Computed values

With rev-vdW-DF2//r²SCAN+rVV10, we obtain for H2 adsorbed on a full inhibitor layer of butyl(dimethylamino)dimethylsilane (bound by SiMe2(nBu)(NMe2) + H* → SiC6H15* + C2H7N; 0.7 per nm²) on model SiOCH: methylated a-SiO2, 2.8 Si-CH3 nm⁻², 1.4 OH nm⁻² (in-plane cell area 1.45 nm²) (remark: r2SCAN+rVV10 missed its lab check on layers' densities and losses; one patch of a glass that a learned potential made; the slab may have a lower form) an adsorption energy for molecular (undissociated) adsorption, negative if favorable of -0.04 eV.

With rev-vdW-DF2//r²SCAN+rVV10, we obtain for MoCl5 adsorbed on a full inhibitor layer of aniline (bound by aniline + OH* → C6H6N* + H2O; 4.5 per nm²) on amorphous Al2O3 with 7.2 OH/nm² (in-plane cell area 1.11 nm²) (remark: not checked against measurements; one patch of a glass that a learned potential made; the slab has a lower form) an adsorption energy for molecular (undissociated) adsorption, negative if favorable of -0.56 eV.

Calculations on MoCl5 adsorbed on a full inhibitor layer of butylphosphonic acid (bound by BuPO3H2 → PC4H10O3* + ½ H2; 5.9 per nm²), less one molecule per cell, on clean Mo(110) (in-plane cell area 1.54 nm²) with rev-vdW-DF2//r²SCAN+rVV10 (remark: not checked against measurements; the adsorbed precursor is ionized, so this holds only at about one per cell; the reference layer relaxed to a lower form) yield an adsorption energy for molecular (undissociated) adsorption, negative if favorable of -1.84 eV.

With r²SCAN+rVV10, we obtain for bis(ethylcyclopentadienyl)ruthenium adsorbed on a full inhibitor layer of aniline (bound by aniline → C6H6N* + ½ H2; 3.4 per nm²), less one molecule per cell, on bare WC(0001), ending in W (0.88 nm² cell) (remark: not checked against measurements; crowded by its periodic images) an adsorption energy for molecular (undissociated) adsorption, negative if favorable of -1.30 eV.

Calculations on H2 adsorbed on wurtzite-type CoO(0001) surface with a bridging OH coverage of 5.7 nm⁻² (model of the native oxide of Co) (in-plane cell area 1.40 nm²) with rev-vdW-DF2//r²SCAN+rVV10 (remark: not checked against measurements; this method nearly closes the oxide's gap) yield an adsorption energy for molecular (undissociated) adsorption, negative if favorable of -0.05 eV.

Calculations on pentakis(dimethylamido)tantalum adsorbed on clean Cu(111) (in-plane cell area 0.88 nm²) with r²SCAN+rVV10 (remark: crowded by its periodic images) yield an adsorption energy for molecular (undissociated) adsorption, negative if favorable of -1.32 eV.

With optB88-vdW//r²SCAN+rVV10, we obtain for tetrakis(dimethylamido)molybdenum adsorbed on hydroxylated monoclinic ZrO2(-111), with 4.5 bridging OH per nm² (1.33 nm² cell) (remark: not checked against measurements; includes a rearrangement of the surface) an adsorption energy for molecular (undissociated) adsorption, negative if favorable of -1.38 eV.

Calculations on WOCl4 adsorbed on a full inhibitor layer of butanethiol (bound by BuSH → C4H9* + S* + ½ H2; 2.7 per nm²) on clean W(110) (in-plane cell area 1.48 nm²) with rev-vdW-DF2//r²SCAN+rVV10 (remark: not checked against measurements; the adsorbed precursor is ionized, so this holds only at about one per cell) yield an adsorption energy for molecular (undissociated) adsorption, negative if favorable of -1.36 eV.